Computed values

Formula, Symmetry, System, Functional, Work function [eV]
Nb1 O6 Ti2(10-12) surface, P-31m, -, r²SCAN, 4.36
In1 Mg8(001) surface, C2/m, -, r²SCAN, 3.78
Ru3 W1(20-21) surface, P63/mmc, -, r²SCAN, 4.83
MgRu4Si3, P4/mmm, (001) surface, r²SCAN, 3.59
Sb1 Sn5 Te4(112) surface, I4/mmm, -, r2SCAN+rVV10, 4.40
Au6 Ge3 Sr2(01-12) surface, R-3c, -, r²SCAN, 4.34
In1 Pr2 Pt2(210) surface, P4/mbm, -, r²SCAN, 3.85
Ba3LaTl4, P4/mmm, (110) surface, r²SCAN, 2.90
Au3 Ba1 Cd2(221) surface, Cmcm, -, r²SCAN, 3.50
D8m pentatungsten trisilicide(111) surface, -, -, r²SCAN, 4.55
C1 Hf6(11-21) surface, P-31m, -, r²SCAN, 3.88
Al4 Sc1 V2(321) surface, I4/mmm, -, GGA-PBEsol, 4.15
Co3 Sn7(111) surface, Im-3m, non-spin-polarized, r²SCAN, 4.24
Ag5 Au4 Sn1(122) surface, P-1, -, r²SCAN, 4.70
Ge1 Ta1(110) surface, P213, -, GGA-PBEsol, 4.72
W5Si3-type pentavanadium trisilicide(411) surface, -, -, r²SCAN, 4.28